Simulation summary

compound, theory, remark, valence-band offset (film minus the substrate) [eV], conduction-band offset (film minus the substrate) [eV]
"Fm-3m SrSe(100) on R-3m Ca2PI(0001), fit 2", r2SCAN+rVV10 with HSE06 band edges, -, 0.701, 1.32
MgSe(100) [Fm-3m] with a TlSbTe2(0001) [R-3m] overlayer, r2SCAN+rVV10 with HSE06 band edges, -, 1.35, -1.07
Al2O3(100) [C2/m] with a K2MgH4(001) [I4/mmm] overlayer, r2SCAN+rVV10 with HSE06 band edges, -, 1.35, -0.686
Fm-3m K2Pt(110) on R-3m KSmS2(0001), r2SCAN+rVV10 with HSE06 band edges, 4f levels left out, 0.618, -0.648
SiC2N4(110) [Pn-3m] with a Sc2S3(001) [Fddd] overlayer, r2SCAN+rVV10 with HSE06 band edges, -, 1.05, -2.58
"GaPO4(0001) [P3_121] with a CdTe(111)A [F-43m] overlayer, coincidence cell 2", r2SCAN+rVV10 with HSE06 band edges, -, 2.99, -2.43
MgPdF6(01-12) [R-3] with a ZrO2(001) [P4_2/nmc] overlayer, r2SCAN+rVV10 with HSE06 band edges, -, 1.78, 3.24
Fm-3m KCl(100) on R-3m Bi2GeTe4(0001), r2SCAN+rVV10 with HSE06 band edges, -, -2.27, 3.98